Calculated properties

formula	symmetry	case	method	result
Ba2AlMoO6	I4/mmm	-	r²SCAN+U	mean Bader charge (Ba) 1.57 e; mean Bader charge (Al) 2.59 e; mean Bader charge (Mo) 2.59 e; mean Bader charge (O) -1.39 e
Ba3Au3Zn8	Immm	-	r²SCAN	interband ε2 (3 eV) 9.9; interband ε2 (5 eV) 5.0
Mg5In2	Cmcm	-	r²SCAN	theoretical band gap 0.00 eV
Mg2Pt8As	P4/mmm	-	r²SCAN	states at Fermi level with spin-orbit coupling 0.75 per eV per atom
Mn4ZnInC2	P-6m2	-	r²SCAN	mean Bader charge (Mn) 0.83 e; mean Bader charge (Zn) -0.28 e; mean Bader charge (In) -0.24 e; mean Bader charge (C) -1.41 e
Au3SiBi	Imma	-	r²SCAN	reflectance (450 nm) 61 %; reflectance (550 nm) 62 %; reflectance (633 nm) 61 %; reflectance (650 nm) 61 %
C5H4N4S	Ibam	-	r²SCAN+rVV10	formation energy 0.03 eV per atom
TiNiPtGa	F-43m	-	r²SCAN	states at the Fermi level 0.78 per eV per atom
CePuI4	Imma	-	r²SCAN+U	volume 43.2 Å³ per atom
Sc3SbTe2	C2/c	-	r²SCAN+rVV10	field gradient Vzz (Sb) -1.77 ×10²¹ V/m²; field gradient's asymmetry (Sb) 0.24; quadrupole coupling size (Sb) 23.3 MHz; highest NQR line (Sb) 6.91 MHz
CrAu6Al2	Fmmm	-	r²SCAN	sizes of spin moments (with spin-orbit coupling, Cr) 3.53 μB
FeRuO4	P21/c	-	r²SCAN+U	bulk over shear modulus 2.19; longitudinal sound speed 7.67 km/s; transverse sound speed 4.09 km/s; mean sound speed 4.57 km/s; Debye temperature 621 K; minimum lattice thermal conductivity 1.8 W/(m K)
Ba2La2Cu2Fe2O11	P4mm	-	r²SCAN+U	mean Bader basin volume (Ba) 21.8 Å³; mean Bader basin volume (La) 17.8 Å³; mean Bader basin volume (Cu) 9.2 Å³; mean Bader basin volume (Fe) 7.7 Å³; mean Bader basin volume (O) 11.9 Å³
FeRu4Al5	P4/mmm	99Ru nuclear gamma resonance (NGR) spectrum	r²SCAN	mean isomer shift against Ru metal -0.40 mm/s
Sr3C3Te	P-6m2	-	r²SCAN	mean Bader basin volume (Sr) 20.2 Å³; mean Bader basin volume (C) 19.5 Å³; mean Bader basin volume (Te) 50.6 Å³
C16H28Cl6MnN4	P-1	-	r²SCAN+rVV10	theoretical band gap 2.95 eV